Simulation summary

r2SCAN on r2SCAN+rVV10 geometries predicts that a Nb atom (bonded to 5 Cl, and to O of the surface) of intact adsorbed NbCl5 on Ru(0001), with a quarter layer of O in hcp hollows (2×2) (coverage 0.99 per nm²) has a Nb Bader charge (ground state) of 2.19 e, a final-state Bader charge of Nb, including the core-hole charge of 1.77 e and an increase in the adsorbate's Bader electron population with the core hole (an overestimate of the charge transfer) of 1.20.
r²SCAN gives Nb on Ni's site in NiAl (Pm-3m) a Nb Bader charge of -1.17 e, a Nb site moment, m(Nb) of 0.78 Bohr magnetons, a defect relaxation volume of 12.4 Å3, a nearest Nb–Al separation of 2.60 angstrom and a nearest Nb–Ni separation of 2.88 angstrom.